Simulation summary

Formula; Space group; System; Theory; Remark; Result
VGaPb₂O₆; P4/mmm; at 12 GPa; vdW-DF-cx; doubtful: the k-mesh, or the interpolation on it, may be too coarse; density of states within about 0.2 eV of the Fermi energy 0.071 states/eV per atom
Fe₂VTi; P4/mmm; (001) in-plane biaxial strain of +2%; GGA-PBEsol; -; volume 12 Å³/atom
Mo₂WS₆; -; two-dimensional (2D) nanosheet, +2.4% in-plane biaxial strain; RPBE+SOC; -; electron affinity 4.6 eV
Ge₅STe₄; Cm; (001) in-plane biaxial strain of -1.2%; GGA-PBEsol; -; "elastic strain energy 1.982 meV atom⁻¹; mean biaxial stress (tension positive) -0.984 GPa"
SnAuCuAg; F4̄3m; -; GGA-PBEsol; doubtful; density of states within about 0.2 eV of the Fermi energy 0.226 states/eV per atom
K₂TeCl₃Br₃; R3m; -; HSE03; -; calculated minimum direct energy gap 2.999 eV
VLaTe₄; P2/m; -; PBE+D3(BJ); -; total magnetic moment per atom 0.2 Bohr magnetons per atom
HfSSe; -; two-dimensional (2D) nanosheet, +0.8% uniaxial strain along the shortest lattice vector; GGA-PBEsol; doubtful; electron affinity 5.0 eV
AlGaAsSb; R3m; (0001) in-plane biaxial strain of -3%; PBE+D3(BJ); doubtful: it includes the strain energy of another functional's geometry; elastic strain energy 28.38 meV atom⁻¹
B20 CoSi; P213; -; RPBE; -; volume 11 Å³/atom
RhCo2; P-6m2; -2% uniaxial strain along [0001]; GGA-PBE; -; "lattice parameter a 2.626 Å; lattice constant c 24.32 Å; mass density 10.09 g/cc; average nearest-neighbor distance ⟨d_NN⟩ 2.490 Å; shortest Rh–X distance (X in the first shell) 2.573 Å; longest Rh bond length in the first coordination shell 2.626 Å"
Ru₂LaKO₆; P4/mmm; -; SevenNet-0 (machine-learned potential); -; B_0 151 GPa
Ti₂ZrBa₃O₉; Amm2; -; PET-MAD-S 1.6+D3(BJ) (machine-learned potential); -; volume 14 Å³/atom
Ca₂SrF₆; P3̄m1; -; SevenNet-l3i5 (machine-learned potential); -; "G_Hill 33.44 GPa; aggregate Young's modulus Y (VRH) 87.48 GPa; elastic stiffness constant C11 115.6 GPa; elastic stiffness constant C12 53.46 GPa; elastic stiffness constant C13 56.81 GPa; elastic stiffness constant C33 118.7 GPa"
SbNbF₈; Cmmm; -; PET-MAD-S 1.6 (machine-learned potential); doubtful: it includes the strain energy of another functional's geometry; heat of formation -2.9 eV atom⁻¹
ScGaO3; R32; on the lattice of InGaO3; SevenNet-l3i5 (machine-learned potential); -; frequency of the lowest Γ-point optical mode (negative values denote imaginary frequencies) 126.1 1/cm